Task: estimate the scalar-relativistic r²SCAN result for a pair of neutral N and Te atoms in vacuum (lowest state found, repulsive part of V(R), classical collision of moving Te with stationary N, lab-frame projectile energy) (remark: not checked against measurements).
Answer: Sn(E = 1011 eV) 560 eV Å², Sn(E = 3033 eV) 964 eV Å², Sn(E = 10110 eV) 1540 eV Å² and Sn(E = 30329 eV) 2050 eV Å²

Q: What does transition-state theory on PBE0-D3(BJ) give for the gas-phase reaction Si(NEtMe)4 + H2O → Si(NEtMe)3(OH) + HNEtMe (remark: not checked against measurements; the barrier from the reactants' complex may be much higher)?
A: The log10(k_obs/s⁻¹) under pseudo-first-order conditions, 100 Pa co-reactant, 200 °C is -10.5, the log10(k_obs/s⁻¹) under pseudo-first-order conditions, 100 Pa co-reactant, 300 °C is -8.4 and the log10(k_obs/s⁻¹) under pseudo-first-order conditions, 100 Pa co-reactant, 400 °C is -6.9.

Task: estimate the r2SCAN result for an Sn atom inserted into amorphous TaN (geometry-optimized from the largest cavities, site average) (remark: this method missed its lab check; a learned potential made the glass; the glass settled further at some sites; single hops understate the barrier to diffusion).
Answer: single-hop diffusion barrier, easiest hop 2.54 eV and solution energy at the easiest hop's saddle against bulk Sn 4.46 eV

Task: estimate the r2SCAN result for an Ag_{Al} center in alpha-Al2O3 (R-3c) (lowest-energy configuration for each charge state) (remark: not checked against measurements).
Answer: defect relaxation volume in charge state -2 at EF = E_VBM 15.0 Å³, relaxation volume of the defect with charge -2, electron chemical potential at the CBM -0.9 Å³, linear strain dependence of the formation energy under in-plane biaxial tension on (001), defect charge -2, Fermi level pinned at the valence band edge -615 meV/% and strain derivative of the defect formation energy under uniaxial tension along [100], charge state -2, Fermi level at the VBM -217 meV/%